Calculated properties

Crystal, Symmetry, Case, Functional, Remark, Result
Bi2In2STe5, R3m, -, r2SCAN+SOC, doubtful: the gap is so narrow that the bands may be crossed or inverted, theoretical minimum vertical band gap 0.272 eV
HgCu2SiSeS2Te, #8, -0.5% axial strain in the [100] direction, HSE, -, theoretical minimum vertical band gap 1.275 eV; E_strain 0.172 meV/atom; uniaxial stress (tension positive) -0.505 GPa
MgCd2ZnSO3, Pm, "+1.6% uniaxial strain along [010], other dimensions held", HSE, -, theoretical minimum vertical band gap 1.772 eV; E_strain 1.746 meV/atom; uniaxial stress (tension positive) 2.188 GPa
LiLaSTe, #166, "+1.5% biaxial strain in (10-10), no Poisson relaxation", r2SCAN+SOC, -, theoretical minimum vertical band gap 2.623 eV
InNaCs2H6, #225, pressurized to 3 GPa, GW (G0W0 from HSE06), -, theoretical minimum vertical band gap 4.076 eV
Ga2AgS3I, #8, -, TASK, -, theoretical minimum vertical band gap 2.371 eV
Mg4ZnSe5, R-3m, -, GW (G0W0 from PBEsol), -, theoretical minimum vertical band gap 2.309 eV
ordered Sc0.25In0.5Ga0.25N, #12, -, GGA-PBEsol, -, theoretical minimum vertical band gap 1.344 eV
Ag2ThSr2S5, #12, -, HISS+SOC, -, theoretical minimum vertical band gap 2.581 eV; hole effective mass (harmonic mean over directions) 0.774 mₑ
GeSi5, #156, -0.75% isotropic strain within the (0001) plane, GGA-PBEsol, -, theoretical minimum vertical band gap 1.482 eV
ZnCa2O3, #36, -, HSE, -, theoretical minimum vertical band gap 4.256 eV
BaCaAs2, P-6m2, -, HSE, -, theoretical minimum vertical band gap 1.130 eV
Ga3BP4, #115, -, r2SCAN0, -, theoretical minimum vertical band gap 2.211 eV
Zn3Be2S4Se, #119, "[100], [001] shear strain component = +3.6%", r2SCAN0, -, theoretical minimum vertical band gap 4.847 eV
Al2GaP2Sb, #44, in the unit cell of GaAl2P2As, PBEsol0, -, theoretical minimum vertical band gap 2.050 eV
ZnHgMgSe3, #156, "-3% biaxial strain in (11-20), no Poisson relaxation", r2SCAN+D4, -, theoretical minimum vertical band gap 0.846 eV